When the point defect Si_P in rhombohedral InGaPAs (R3m) (1 in 7) is calculated with PBEsol+D3(BJ) (remark: doubtful: it includes the strain energy of another functional's geometry), the energy of substitution is 1.73 eV. When Hg substituting for Al in Ga3AlAsP2Sb (Aem2) (1 in 4) is calculated with PET-MAD-S 1.6 (machine-learned potential), the energy of substitution is 1.56 eV. When the point defect Cl_N (next to 6 Ti) in trigonal HfTi₂N₃ (P3̄m1) (1 in 12) is calculated with vdW-DF-cx (remark: doubtful: it includes the strain energy of another functional's geometry), the energy of substitution is 3.38 eV. When the point defect Se_P (3-fold site) in monoclinic Au₂P₃ (C2/m) (1 in 18) is calculated with PBEsol, the energy of substitution is 1.14 eV. When the point defect Mo_W in tetragonal WO₃ (P4/nmm) (under -1% of biaxial strain in the (001) plane, 1 in 8) is calculated with PBE (remark: doubtful: it includes the strain energy of another functional's geometry), the energy of substitution is 0.81 eV. When the point defect Bi_Ge (site 1 of 3) in triclinic Ge₃Si₅ (P1) (1 in 12) is calculated with PW91 (remark: doubtful: it includes the strain energy of another functional's geometry), the energy of substitution is 1.55 eV. We ran rev-vdW-DF2 on the point defect Sb_Se (site 1 of 2) in orthorhombic W₃MoS₄Se₄ (Pmm2) (1 in 8) and found that its energy of substitution is 2.16 eV. We ran r²SCAN on a vanadium substitutional on Sn in monoclinic SnSi₂O₆ (C2) (1 in 4) (remark: doubtful: it includes the strain energy of another functional's geometry) and found that its energy of substitution is -2.67 eV. We ran PBEsol on the point defect O_As (8-fold site) in tetragonal RbZn₄As₃ (P4/mmm) (1 in 12) (remark: doubtful) and found that its energy of substitution is -1.08 eV. When the point defect Pb_La in tetragonal LaCuOSe (P4/nmm) (1 in 8) is calculated with LDA (remark: doubtful: it includes the strain energy of another functional's geometry), the energy of substitution is 5.76 eV. We ran PBE on the point defect Ga_Al (next to 5 Al and 7 Cu) in monoclinic Cu₃Al₄ (C2/m) (1 in 20) and found that its energy of substitution is 0.19 eV. When Ge substituting for P (next to 2 Al and 2 Ga) in Ga4Al4P3As5 (Pm) (1 in 6) is calculated with PBE+D3 (remark: doubtful: it includes the strain energy of another functional's geometry), the energy of substitution is 1.74 eV. We ran PET-OMat-S (machine-learned potential) on the point defect Pb_Zr (site 3 of 3) in monoclinic Zr₂TiN₃ (P2/m) (1 in 8) and found that its energy of substitution is 6.28 eV. We ran PET-OMat-S (machine-learned potential) on the point defect Pt_Ag in tetragonal MgAg (P4/mmm) (under +1.5% of biaxial strain in the (001) plane, 1 in 16) and found that its energy of substitution is -1.22 eV. When the point defect Tl_Sn in a sheet of SnSb₂Te₄ (under +1% of biaxial strain in its plane, 1 in 4) is calculated with PBE+D3(BJ) (remark: doubtful: it includes the strain energy of another functional's geometry), the energy of substitution is 0.56 eV. When the point defect Mn_Re in hexagonal Re₂C (P6₃/mmc) (1 in 16) is calculated with RPBE (remark: doubtful: it includes the strain energy of another functional's geometry), the energy of substitution is 0.36 eV.